According to DFT-r2SCAN, C at the coincidence interface of Ru(0001) with Ta-terminated WC-type TaN(0001) (most stable site, one solute atom per 1.01 nm², matched at 16:13 surface cells, rotated by 13.9°, TaN strained by 2.2% and 2.2%) (remark: an idealized interface, with no sites tried inside the TaN) has a shortest C–Ru interatomic distance involving the solute of 2.02 angstrom, a shortest C–Ta interatomic distance involving the solute of 2.23 angstrom, a Bader charge of the C solute of -1.34 e and a site volume of the C solute from Voronoi tessellation of 10.2 Å³.
At the DFT-r2SCAN level, the Si-terminated CoSi₂(111)/Ru(0001) coincidence interface containing interstitial C (most stable site, solute coverage 1 per 0.86 nm², surface-cell ratio 7:13, rotation angle 5.2°, Ru strain 2% and 2%) (remark: an idealized interface, with no sites tried inside the Ru) shows a shortest C–Ru interatomic distance involving the solute of 1.96 angstrom, a Bader charge of the C solute of -0.89 e and a site volume of the C solute from Voronoi tessellation of 8.4 Å³.